Computed values

With r2SCAN, we obtain for an O atom (bonded to 1 Ga and 2 Zn; to 1 Ga and 3 Zn without the defect; 2.88 Å from the defect) at an O vacancy (charge +2; the missing O was bonded to 1 In and 2 Ga; nearest metals Ga at 2.6 Å, In at 2.7 Å, Ga at 2.8 Å, Zn at 3.3 Å and Ga at 3.3 Å) in amorphous In-Ga-Zn-O (In:Ga:Zn = 2:1:2) (remark: such values missed their lab check; a learned potential made the glass) a C_Q(¹⁷O) of -2.82 MHz and a η (EFG) of 0.40.

With LAK on r2SCAN geometries, we obtain for an In atom (bonded to 5 O; to 6 O without the defect; 2.43 Å from the defect) at an O vacancy (charge +2; the missing O was bonded to 2 In and 2 Zn; nearest metals Zn at 2.2 Å, In at 2.4 Å, In at 2.4 Å, Ga at 3.0 Å and Zn at 3.5 Å) in amorphous InGaZnO4 (remark: such values missed their lab check, which had only other elements; a learned potential made the glass; includes a lasting rearrangement of the glass) a ¹¹⁵In NQCC (C_Q) of 157 MHz.

With HSE06 on r2SCAN+rVV10 geometries, we obtain for AlN with dual cation substitution by Mg (16.7%) and Ta (8.33%) in the layered-hexagonal (h-BN-type) phase, layers held planar (lattice-matched in plane to wurtzite (0001), biaxially strained by +2%, one SQS supercell (Al36Mg8Ta4N48)) (remark: this method missed its lab check) a calculated energy gap (counting any defect levels) of 1.58 eV.

Calculations on the N-for-O substitution in amorphous In-Zn oxide with 2 In to every 1 Zn (at an O position whose bonds measured 2.07 and 2.10 Å to Zn and 2.17 and 2.32 Å to In before the defect was created) with DD-PBE0 (remark: a learned potential made the glass; not checked against measurements, and a related check on crystals missed; a single hole may be bound too weakly; one site in one model) yield a (0/+1) defect level below the bottom of the conduction band of 0.65 eV, a (-1/0) defect level below the bottom of the conduction band of 0.67 eV, a (0/+1) defect level above the top of the valence band of 1.89 eV and a (-1/0) defect level above the top of the valence band of 1.88 eV.

With rev-vdW-DF2, we obtain for the band of the skeletal bend at CH bonded to two C (mixed with the skeletal bend at C bonded to three C; one mode per cell) at the reacting site after the step O-H* + Hf(MeCp)2Me(OMe) → O-Hf(MeCp)2(OMe)* + CH4 on hydroxylated α-Al2O3(0001) surface with 15.3 bridging OH groups per nm² (1.4 nm² per periodic cell) (remark: not checked against measurements; the product may have lower forms) an infrared intensity per cell for polarization perpendicular to the surface of 1.3 km/mol.

With r2SCAN, we obtain for GaN with dual cation substitution by Zn (8.33%) and Zr (8.33%) in the layered-hexagonal (h-BN-type) phase, layers held planar (unstressed, disorder represented by a single Ga40Zn4Zr4N48 quasirandom cell) (remark: not checked against measurements) an a of 3.345 Å and a c of 4.766 Å.

With transition-state theory on rev-vdW-DF2//r2SCAN+rVV10, we obtain for the reaction [C4H9S]* + SiH3(NiPr2) → NiPr2* + [C4H9S]SiH3 (SiH3(NiPr2) = (diisopropylamino)silane) at a full inhibitor layer of butanethiol (bound by BuSH → C4H9S* + ½ H2; 5.7 per nm²) on bare Ru(0001) (1.57 nm² cell, gas at 10 Pa) (remark: not checked against measurements; from a constrained structure, not a true saddle; with estimated vibrations) a log10(k/s⁻¹) from the adsorbed state at 250 °C of -50.9.

Calculations on an inhibitor layer of tris(dimethylamino)(methyl)silane (bound by SiMe(NMe2)3 + H* → SiC5H15N2* + C2H7N) on methylated amorphous SiO2 with 2.8 × 10¹⁴ Si-CH3/cm² and 1.4 × 10¹⁴ OH/cm² (SiOCH model) (in-plane cell area 1.45 nm²) with r2SCAN+rVV10 (remark: this method missed its lab check on layers' densities and losses; another form might fill its gaps; one patch of a glass that a learned potential made; the slab may have a lower form) yield a saturated surface coverage, with filling stopped when sites run out or the energy gain per further molecule is more than 0.5 eV below that of the first of 0.7 molecules per nm².